Calculated properties

Task: estimate the DFT-HSE06 result for B$_{\mathrm{Ga}}$–V$_{\mathrm{Ga}}$ in wurtzite GaN (charge -2, spin 1/2, about C1 symmetry, nucleus: Ga with 4 N at 1.93 to 1.99 Å, 4.36 Å from the atom with the most spin) (remark: the isotropic part lacks core polarization).
Answer: smallest-magnitude principal value of the ⁶⁹Ga hyperfine tensor 31.9 MHz, ⁶⁹Ga principal hyperfine coupling constant (second largest in magnitude) 32.0 MHz and largest-magnitude principal value of the ⁶⁹Ga hyperfine tensor 51.4 MHz